DFT results

With MACE-MPA-0 (machine-learned potential), we obtain for MgFe6Ge4 (R-3m, rhombohedral) a bulk modulus of 119 GPa. Calculations on LaYSc2Zn2In2 (P-4m2, tetragonal) with r²SCAN yield a bulk modulus of 63 GPa. Calculations on MgCaO2 (Pmmn, orthorhombic) with PET-OMAD-S+D3(BJ) (machine-learned potential) yield a bulk modulus of 138 GPa. With rVV10, we obtain for Ta4Se3S5 (Cm, monoclinic) a bulk modulus of 44 GPa. With SevenNet-0 (machine-learned potential), we obtain for Be4FeRu3Si4 (Imm2, orthorhombic) a bulk modulus of 177 GPa. With MACE-MPA-0 (machine-learned potential), we obtain for NiAl2 (Fm-3m) a bulk modulus of 108 GPa. With MACE-MPA-0 (machine-learned potential), we obtain for Cr2Mn3Al (P4/mmm, tetragonal) a bulk modulus of 150 GPa. Calculations on Sc3Ir2Sn (P4/mmm, tetragonal) with PBEsol yield a bulk modulus of 115 GPa. Calculations on Co5Ni4Cu3 (Cm) with MACE-MPA-0 (machine-learned potential) yield a bulk modulus of 176 GPa. Calculations on Sc3PdGaSn (I4/mmm) with SevenNet-l3i5 (machine-learned potential) yield a bulk modulus of 78 GPa. With PET-OMat-S (machine-learned potential), we obtain for In3FeIr4O14 (R-3m) a bulk modulus of 175 GPa. With PBEsol, we obtain for Au a bulk modulus of 174 GPa. Measurements on it find a bulk modulus of 171 GPa (isothermal). With PBEsol, we obtain for RaPbTeO6 (P312, trigonal) a bulk modulus of 79 GPa. Calculations on ScIn3Si4O14 (R-3m) with SevenNet-0 (machine-learned potential) yield a bulk modulus of 233 GPa. Calculations on CaCuAs (P-62m, hexagonal) with MACE-MPA-0 (machine-learned potential) yield a bulk modulus of 64 GPa. Calculations on Ga4Al2PBi3Sb2 (P1, triclinic) with PET-OMat-S (machine-learned potential) yield a bulk modulus of 43 GPa. Calculations on Ba4SO3 (P-43m) with r²SCAN yield a bulk modulus of 45 GPa. With PET-MAD-S 1.6+D3(BJ) (machine-learned potential), we obtain for TeAsCl (P3m1, trigonal) a bulk modulus of 28 GPa. Calculations on CoTeI (C2/m, monoclinic) with LDA+U yield a bulk modulus of 31 GPa. Calculations on Mn2CoNi (C2/m, monoclinic) with MACE-MPA-0 (machine-learned potential) yield a bulk modulus of 64 GPa. Calculations on Ti2PtAl3 (P63/mmc, hexagonal) with MACE-MPA-0 (machine-learned potential) yield a bulk modulus of 123 GPa. Calculations on Ta2Nb4CN5 (C2/m) with PBEsol yield a bulk modulus of 344 GPa. With PBEsol, we obtain for Cu4Ni (I4/m) a bulk modulus of 181 GPa. With PET-OMAD-S (machine-learned potential), we obtain for MgZnPbSnTe4 (P2/m, monoclinic) a bulk modulus of 46 GPa. With PBEsol, we obtain for Mg2CdHgSe4 (I-4) a bulk modulus of 49 GPa. With HSE06, we obtain for ScCo2Sn (P4/mmm) a bulk modulus of 65 GPa. Calculations on Pd8Cu3 (C2/m, monoclinic) with PBEsol yield a bulk modulus of 194 GPa. Calculations on TaNbN2 (P-62m, hexagonal) with PET-OMat-S (machine-learned potential) yield a bulk modulus of 333 GPa. With SevenNet-0 (machine-learned potential), we obtain for InCuGa2O4 (P-6m2, hexagonal) a bulk modulus of 118 GPa. With PBEsol, we obtain for HfNb3CN2 (Imm2, orthorhombic) a bulk modulus of 268 GPa. Calculations on ZrPtS3Te (P3m1, trigonal) with rev-vdW-DF2 yield a bulk modulus of 38 GPa. Calculations on Sb2H8IBr (P4mm, tetragonal) with HSE06+D3 (remark: doubtful: the differences between the cells may be largely numerical noise or rounding) yield a bulk modulus of 17 GPa.